Simulation summary

vanadyl difluoride (VOF$_2$) (Imm2, orthorhombic), UUDD spin arrangement
functional: LDA+U
largest local magnetic moment (spin contribution): 0.764 Bohr magnetons
relative energy (FM start = 0): -0.131 meV per V atom